Computed values

Within r²SCAN+U, vanadium(IV) carbonate (V(CO<sub>3</sub>)<sub>2</sub>) (space group C2/c) is found to have an average partial charge on vanadium by Bader partitioning of 2.32 e, an average partial charge on carbon by Bader partitioning of 2.43 e and an average partial charge on oxygen by Bader partitioning of -1.20 e. Within r²SCAN+rVV10, C14H12CdN4O2S2 (space group P-1) is found to have an average partial charge on cadmium by Bader partitioning of 1.22 e, an average partial charge on carbon by Bader partitioning of 0.33 e, an average partial charge on oxygen by Bader partitioning of -1.16 e, an average partial charge on nitrogen by Bader partitioning of -1.36 e, an average partial charge on hydrogen by Bader partitioning of 0.13 e and an average partial charge on sulfur by Bader partitioning of 0.14 e. Al<sub>2</sub>HfO<sub>5</sub> (space group Cmcm) was studied in r²SCAN, where its average partial charge on aluminum by Bader partitioning equals 2.59 e, its average partial charge on hafnium by Bader partitioning equals 2.69 e and its average partial charge on oxygen by Bader partitioning equals -1.57 e. Within r²SCAN, SrLaIn<sub>6</sub> (space group P4/mmm) is found to have an average partial charge on strontium by Bader partitioning of 1.24 e, an average partial charge on lanthanum by Bader partitioning of 1.23 e and an average partial charge on indium by Bader partitioning of -0.41 e. SrLaMg2Co (space group P4/mmm) was studied in r²SCAN, where its average partial charge on strontium by Bader partitioning equals 1.11 e, its average partial charge on lanthanum by Bader partitioning equals 0.75 e, its average partial charge on magnesium by Bader partitioning equals 0.67 e and its average partial charge on cobalt by Bader partitioning equals -3.20 e. Sr<sub>2</sub>MnPt<sub>3</sub>Sb<sub>4</sub> (space group P-4m2) was studied in r²SCAN, where its average partial charge on strontium by Bader partitioning equals 1.45 e, its average partial charge on manganese by Bader partitioning equals 0.66 e, its average partial charge on platinum by Bader partitioning equals -1.16 e and its average partial charge on antimony by Bader partitioning equals -0.02 e. Within r²SCAN, Ba<sub>2</sub>Pd<sub>6</sub>ZnIn (space group R-3) is found to have an average partial charge on barium by Bader partitioning of 1.29 e, an average partial charge on palladium by Bader partitioning of -0.54 e, an average partial charge on zinc by Bader partitioning of 0.24 e and an average partial charge on indium by Bader partitioning of 0.40 e. Ba<sub>2</sub>IrCu (space group Amm2) was studied in r²SCAN, where its average partial charge on barium by Bader partitioning equals 1.09 e, its average partial charge on iridium by Bader partitioning equals -1.57 e and its average partial charge on copper by Bader partitioning equals -0.61 e. Ba<sub>5</sub>In<sub>5</sub>O<sub>12</sub> (space group P-1) was studied in r²SCAN, where its average partial charge on barium by Bader partitioning equals 1.54 e, its average partial charge on indium by Bader partitioning equals 1.72 e and its average partial charge on oxygen by Bader partitioning equals -1.36 e. Within r²SCAN, BaZn<sub>2</sub>(AsO<sub>4</sub>)<sub>2</sub> (space group P2<sub>1</sub>/c) is found to have an average partial charge on barium by Bader partitioning of 1.71 e, an average partial charge on zinc by Bader partitioning of 1.38 e, an average partial charge on arsenic by Bader partitioning of 2.83 e and an average partial charge on oxygen by Bader partitioning of -1.27 e. Within r²SCAN, Ti<sub>2</sub>NiGa<sub>2</sub> (space group P4/mbm) is found to have an average partial charge on titanium by Bader partitioning of 1.28 e, an average partial charge on nickel by Bader partitioning of -0.80 e and an average partial charge on gallium by Bader partitioning of -0.88 e. Within r²SCAN, sodium yttrium sulfate (NaY(SO<sub>4</sub>)<sub>2</sub>) (space group P2<sub>1</sub>/m) is found to have an average partial charge on sodium by Bader partitioning of 0.91 e, an average partial charge on yttrium by Bader partitioning of 2.37 e, an average partial charge on sulfur by Bader partitioning of 4.10 e and an average partial charge on oxygen by Bader partitioning of -1.44 e. Within r²SCAN+rVV10, RaThSb<sub>2</sub> (space group R-3m) is found to have an average partial charge on radium by Bader partitioning of 1.33 e, an average partial charge on thorium by Bader partitioning of 1.87 e and an average partial charge on antimony by Bader partitioning of -1.60 e. Within r²SCAN+U, Na<sub>4</sub>Al<sub>3</sub>Cr(P<sub>2</sub>O<sub>7</sub>)<sub>4</sub> (space group P1) is found to have an average partial charge on sodium by Bader partitioning of 0.91 e, an average partial charge on aluminum by Bader partitioning of 2.63 e, an average partial charge on chromium by Bader partitioning of 2.01 e, an average partial charge on phosphorus by Bader partitioning of 3.90 e and an average partial charge on oxygen by Bader partitioning of -1.60 e. Within r²SCAN, SrPtF<sub>6</sub> (space group R-3) is found to have an average partial charge on strontium by Bader partitioning of 1.77 e, an average partial charge on platinum by Bader partitioning of 2.05 e and an average partial charge on fluorine by Bader partitioning of -0.64 e. Ba<sub>3</sub>Y<sub>2</sub>MoO<sub>9</sub> (space group C2/c) was studied in r²SCAN, where its average partial charge on barium by Bader partitioning equals 1.58 e, its average partial charge on yttrium by Bader partitioning equals 2.18 e, its average partial charge on molybdenum by Bader partitioning equals 2.87 e and its average partial charge on oxygen by Bader partitioning equals -1.33 e. Within r²SCAN+rVV10, C12H8AgN3O5 (space group P-1) is found to have an average partial charge on silver by Bader partitioning of 0.71 e, an average partial charge on carbon by Bader partitioning of 0.29 e, an average partial charge on oxygen by Bader partitioning of -0.82 e, an average partial charge on nitrogen by Bader partitioning of -0.55 e and an average partial charge on hydrogen by Bader partitioning of 0.19 e. PdGeSe (space group Pca2<sub>1</sub>) was studied in r²SCAN, where its average partial charge on palladium by Bader partitioning equals -0.18 e, its average partial charge on germanium by Bader partitioning equals 0.62 e and its average partial charge on selenium by Bader partitioning equals -0.44 e. Within r²SCAN, Sc<sub>6</sub>Ni<sub>18</sub>Ge<sub>11</sub> (space group Immm) is found to have an average partial charge on scandium by Bader partitioning of 1.58 e, an average partial charge on nickel by Bader partitioning of -0.37 e and an average partial charge on germanium by Bader partitioning of -0.25 e. Within r²SCAN, Sc<sub>3</sub>Sn (space group Pm-3m) is found to have an average partial charge on scandium by Bader partitioning of 0.81 e and an average partial charge on tin by Bader partitioning of -2.43 e. cubic dicalcium stannide was studied in r²SCAN, where its average partial charge on calcium by Bader partitioning equals 1.35 e and its average partial charge on tin by Bader partitioning equals -2.70 e. Within r²SCAN, HfCu7Al5 (space group Imm2) is found to have an average partial charge on hafnium by Bader partitioning of 1.47 e, an average partial charge on copper by Bader partitioning of -0.90 e and an average partial charge on aluminum by Bader partitioning of 0.96 e. NiZrSnSe<sub>3</sub> (space group Cmcm) was studied in r²SCAN+rVV10, where its average partial charge on nickel by Bader partitioning equals 0.06 e, its average partial charge on zirconium by Bader partitioning equals 1.92 e, its average partial charge on tin by Bader partitioning equals 0.80 e and its average partial charge on selenium by Bader partitioning equals -0.93 e. SrRuIrP<sub>2</sub> (space group I-4m2) was studied in r²SCAN, where its average partial charge on strontium by Bader partitioning equals 1.46 e, its average partial charge on ruthenium by Bader partitioning equals -0.06 e, its average partial charge on iridium by Bader partitioning equals -0.54 e and its average partial charge on phosphorus by Bader partitioning equals -0.43 e.